crystal	space group	method	shear elastic modulus [GPa]	E [GPa]
La$_{8}$Ac$_{3}$TlPo$_{12}$	P-3m1, trigonal	r2SCAN	18	49
CuCl$_{2}$	Pnma, orthorhombic	r2SCAN+rVV10	14	35